DFT results

When trigonal barium metaniobate (space group P-3) is calculated with r2SCAN, the electron self-trapping energy is 0.89 eV, the depth of the electron polaron state below the conduction band minimum is 2.25 eV and the Nb-site electron polaron level below the conduction band edge is 2.25 eV. We ran the study of a defect in HSE06 (with r2SCAN's lattice and size correction) on F on O's site in calcite-type GaBO3 (space group R-3c) and found that its impurity donor depth below the bottom of the conduction band with the HSE06 hybrid functional is 0.31 eV, its acceptor transition level of the defect above the valence band maximum (HSE06) is 5.93 eV and its ionisation energy of the defect's deepest level with respect to the nearer band edge (HSE06) is 0.31 eV. When the (01-15) surface of CoNi (space group R-3m) is calculated with r2SCAN, the E_surf is 2.28 J m-2. When tetragonal AlNi15O16 (space group P4/mmm) is calculated with r2SCAN+U, the average volume per atom is 9.1 Å³/atom. When the hexagonal GaCo3Sc2 (10-12) surface (space group P63/mmc) is calculated with r2SCAN, the E_surf is 1.84 J m-2. When pilsenite (Bi4Te3) is calculated with r2SCAN+rVV10, the net spin moment is 0.00 μ_B/atom. When BaCaPd4Si4 (space group C2) is calculated with r2SCAN, the incompressibility is 97 GPa. We ran r2SCAN+rVV10 on Na2MgTi(PO4)2(SO4) (space group Cc) and found that its average volume per atom is 12.2 Å³/atom.